Calculated properties

| crystal | symmetry | system | theory | result |
|---|---|---|---|---|
| Cd1 Cu2 S4 Si1 | No. 31 | Au atom occupying a Si lattice site, 1 out of 4 | HSE06 | energy of substitution 4.88 eV |
| Al1 In2 Sb3(010) | No. 44 | 13.5 Å thick layer | vdW-DF3-opt2 | ionisation energy 4.75 eV |
| Hg1 Mg1 Se2 Te2 Zn2 | No. 5 | - | PET-OMat-S+D3(BJ) (machine-learned potential) | mean atomic volume 27.9 Å^3/atom |
| Ag2 La1 Zn1(10-10) | No. 166 | 7.9 Å thick layer | EV93 | calculated electronic band gap 0.00 eV |